DFT results

## H4SnNI3 (R3)
MACE-MPA-0 (machine-learned potential) results
bulk modulus: 9 GPa

## ZrNb₃C₄ (Pm-3m)
r2SCAN results
formation energy per atom: -0.78 eV per atom

## Ta₄NiAl (I422)
r2SCAN results
formation energy per atom: -0.20 eV per atom

## Ta₂WRu (Fm-3m)
PBEsol results
formation energy per atom: -0.27 eV per atom

## ordered Mg₀.₈Zn₀.₂S₀.₄Se₀.₆ (Imm2), +1.5% biaxial strain in the (001) plane
r²SCAN+D4 results
ΔE vs. the undeformed cell: 1.752 meV atom⁻¹
average in-plane stress (σxx + σyy)/2 (tensile > 0): 0.769 GPa

## Ba4S3O (C2/m)
DD-PBE0 results
calculated band gap: 3.36 eV

## MgZr₃ (I4/mmm), +0.75% biaxial strain in the (001) plane
r²SCAN+D3(BJ) results
remark: doubtful: the average over energy may be far from the value at the Fermi level itself, and can even change the other way
DOS within ~0.2 eV of EF: 0.757 states/eV per atom

## Ba₂ZrNbO₆ (Fm-3m), at 6 GPa
PBEsol+DMFT results
max. long-lived d moment (PM state): 0.251 Bohr magnetons
largest instantaneous d-shell moment m_inst: 1.456 Bohr magnetons
quasiparticle mass renormalization: 1.247